DFT results

At the SevenNet-l3i5+D3(BJ) (machine-learned potential) level, TaNbN2 (Imm2) shows a bulk modulus of 293 GPa. According to PET-MAD-S 1.6 (machine-learned potential), Li2AuGe (F-43m, No. 216) has a bulk modulus of 69 GPa. According to PET-OMAD-S (machine-learned potential), ordered AlP0.5As0.5 (P3m1, No. 156) (at the lattice parameters of Ga2PAs) has a bulk modulus of 80 GPa. At the GGA-PBE level, NiAs2 (Fm-3m, No. 225) shows a bulk modulus of 118 GPa.